compound & case & functional & remark & barrier to reach the tetragonal phase [meV per formula unit] \\
\hline
polar orthorhombic (Pca21) ZrO2 with Ba on 3.12% of the cation sites and compensating vacancies on 1.56% of the O sites & (111) film at +3% biaxial strain, one quasi-random Zr31BaO63 cell, uniform polarization reversal through the tetragonal structure & HSE06 on r²SCAN+rVV10 geometries & not checked against measurements; the tetragonal structure is distorted; the reversed state isn't stable & 10.9 \\